First-principles data

According to r²SCAN+rVV10, monoclinic Ba2Au2Sb (C2/m, monoclinic) has a Ba 5p PDOS per atom integrated over occupied states of 6.0, an occupied Ba 5p band center relative to the Fermi level of -13.89 eV, an Au 5d PDOS per atom integrated over occupied states of 9.8, an occupied Au 5d band center relative to the Fermi level of -4.32 eV, a Sb 5s PDOS per atom integrated over occupied states of 1.8 and an occupied Sb 5s band center relative to the Fermi level of -9.07 eV.
According to r2SCAN meta-GGA, tetragonal Hf4ZrMnSb2 (I4/mcm, tetragonal) has a modulus of the Mn atomic spin moment with SO coupling of 2.60 μ_B and a net spin magnetic moment including spin–orbit interaction of 1.77 μB per formula unit.